DFT-PBE predicts that ordered ZnS0.875Se0.125 (#156) ((0001) plane strained biaxially by +1.5%) has a strain perpendicular to the (0001) plane of -0.874 %.